DFT results

- Mg2HgZn2Te5 (space group R3m), +4.5% shear strain between [0001] and [11-20]: HSE06 calculated minimum direct band gap 1.416 eV, elastic strain energy 2.883 meV atom⁻¹, shear stress σs 0.638 GPa